formula  symmetry  case  method  remark  result
hexagonal CuS  -  neutral $\mathrm{V_{S}}$ (5-fold site), supercell of 36 atoms, under sulfur-rich conditions  PBE  -  energy of formation 2.6 eV
IrCo2Pt  I-4m2  (100) surface, 7.3 Å film  SevenNet-l3i5 (machine-learned potential)  -  surface formation energy 2.6 J/m^2
(001) IrCoGe$_{2}$ surface  P2$_{1}$, no. 4  14.4 Å thick film  MACE-MPA-0 (machine-learned potential)  -  surface formation energy 1.1 J/m^2
LaNi$_{2}$Si$_{2}$  -  (100)-oriented film, around 8 Å in thickness, indices relative to the ordered structure's axes  r2SCAN+rVV10  doubtful  density of states within about 0.2 eV of the Fermi energy 0.670 states/eV per atom